[r2SCAN] CaZnVO4 (Imma) (remark: doubtful: the cell and its end members may not have kept one structure): energy of mixing from Ca2VO4 and Zn2VO4 in the Fd-3m structure = 7.212 meV/atom